At the PBEsol on rescaled r²SCAN geometries level, the V_N–O complex in Ta₅N₆ (P6₃/mcm) (O next to 5 Ta and 1 N, including the vacancy's formation, O taken from O2 gas, removed N referred to the pure element) (remark: not checked against measurements; the real crystal is probably full of vacancies, unlike this ideal one) shows a solution energy (without zero-point energy) of -1.00 eV and a solution energy (with zero-point energy from r2SCAN) of -0.97 eV.

According to r²SCAN+rVV10 on r²SCAN geometries, amorphous TiSi₂O₆ with one added Ru atom (charge +2, Fermi level at mid-gap, mean over cells' lowest sites) (remark: not checked against measurements; a learned potential made the glass) has a solution energy (against bulk Ru) of 2.12 eV and a solution energy (against a free Ru atom) of -4.55 eV.